First-principles data

With r²SCAN, we obtain for Er2LuC2 (space group P63/mmc, hexagonal) a formation energy from the elements of -0.49 eV atom⁻¹. Calculations on Nb4B (space group Pmc21) with r²SCAN yield a volume per atom of 15.4 Å^3/atom. Calculations on CaLaCo2N2 (space group P-4m2, tetragonal) with r²SCAN yield a max. atomic moment of 1.22 μ_B, a magnetisation μ0M of 0.00 T, an abs((N_↑ − N_↓)/(N_↑ + N_↓)) at EF of 0.00 % and an E(lowest non-FM order) − E(FM) of -26 meV per magnetic atom. With r²SCAN, we obtain for the (0 0 1) surface plane of Mn4Ir3Ge (space group Pmmm, orthorhombic) a surface formation energy of 1.88 J/m². Calculations on LiAlB4C4 (space group C2/m, monoclinic) with r²SCAN yield a modulus of rigidity of 110 GPa and a Young modulus of 263 GPa. With HSE06, with r²SCAN's spin-orbit correction, we obtain for In12P10S3 (space group Cc, monoclinic) a theoretical cell absorber Eg of 1.53 eV. With r²SCAN, we obtain for the (3 3 1) surface plane of MnCo2P (space group Fm-3m, cubic) a surface formation energy of 1.90 J/m². With r²SCAN+rVV10, we obtain for SnOS (space group P21/c, monoclinic) a volume per atom of 17.8 Å^3/atom. With r²SCAN+rVV10, we obtain for Sb3Te5 (space group C2/m, monoclinic) a formation energy from the elements of -0.11 eV atom⁻¹. Calculations on LiYVO4 (space group Pbcm) with r²SCAN+U yield a magnetic moment of 0.00 μB/atom. With r²SCAN, we obtain for BiGaO3 (space group Amm2) a volume per atom of 13.8 Å^3/atom. With HSE, we obtain for K2Ca(SO4)2·H2O (space group P21/m) a theoretical Eg of 7.60 eV. Calculations on Nd2Cu4PdO8 (space group P4/mmm, tetragonal) with HSE (remark: 4f levels left out) yield a theoretical lowest direct bandgap of 1.43 eV. Calculations on NiMn2TeO6 (space group R3) with r²SCAN+U yield a max. atomic moment of 4.17 μ_B, a magnetisation μ0M of 0.21 T and an E(lowest non-FM order) − E(FM) of -28.7 meV per magnetic atom. With r²SCAN+rVV10, we obtain for In2GeSe2 (space group P21/m) a formation energy from the elements of -0.28 eV atom⁻¹. Calculations on Cs6Te2S (space group I4/mmm, tetragonal) with HSE yield a theoretical Eg of 2.67 eV.